{"formula": "MnY2S4", "sg": "#36", "xc": "PBEsol+DMFT", "remark": "not the ground state", "largest lasting moment of a d shell in the paramagnet [μB]": 4.784, "largest instantaneous moment of a d shell [μB]": 4.806}
{"formula": "Mn4GeS8", "sg": "#166", "case": "neutral manganese-site vacancy (site 1 of 2), 26 atoms per supercell", "xc": "PBEsol+DMFT", "largest lasting moment of a d shell in the paramagnet [μB]": 3.976, "largest instantaneous moment of a d shell [μB]": 4.091}
{"formula": "Ni2Co2Fe", "sg": "#166", "case": "(10-11) surface plane, thickness t = 4.2 Å", "xc": "PBEsol+DMFT", "largest lasting moment of a d shell in the paramagnet [μB]": 2.449, "largest instantaneous moment of a d shell [μB]": 2.707}
{"formula": "Ti3Sb", "sg": "#139", "case": "lead-for-antimony substitution, 1/9 substitution", "xc": "PBEsol+DMFT", "largest lasting moment of a d shell in the paramagnet [μB]": 0.587, "largest instantaneous moment of a d shell [μB]": 1.740}